Simulation summary

[r2SCAN-L] orthorhombic ordered InTe0.25S0.75 (Fmm2) (remark: doubtful: the cell and its end members may not have kept one structure): energy of mixing from InTe and InS in the I4/mcm structure = 23.71 meV/atom
[HSE06] orthorhombic ordered InTe0.5S0.5 (Ima2) (remark: doubtful: the cell and its end members may not have kept one structure): energy of mixing from InTe and InS in the I4/mcm structure = 23.54 meV/atom